Calculated properties

Q: What does RPBE//rev-vdW-DF2 give for the reaction Ru(dmbd)(CO)3* → Ru(CH3C(CH)C(CH2)CH3)(CO)3* + H* on Ru(10-15) precovered with 1.2 dmbd per nm² (1.69 nm² cell, dmbd: 2,3-dimethylbutadiene) (remark: the clean surface was searched harder than the layer; it binds differently on the clean surface)?
A: The ΔE_TS relative to the clean surface (gas-phase reference for both) is 1.27 eV.

Q: What does r2SCAN+rVV10//rev-vdW-DF2 give for the reaction C2H2* → 2 CH* on Al-terminated θ-CuAl2(001) precovered with 5.5 N per nm² (1.46 nm² cell) (remark: the same calculation in rev-vdW-DF2 missed its lab check on clean surfaces' barriers; the barrier may be too high, as the path starts above the reactants' lowest state; the surface itself rearranges; the layer rearranges into a higher form than its reference, and a lower one may exist)?
A: The ΔE_TS relative to the clean surface (gas-phase reference for both) is -0.20 eV.